First-principles data

r2SCAN run on KRbTiCl5 [Pmmm], 1:1 superlattice finished: mean distance from K to its 10 nearest neighbours = 3.453 Å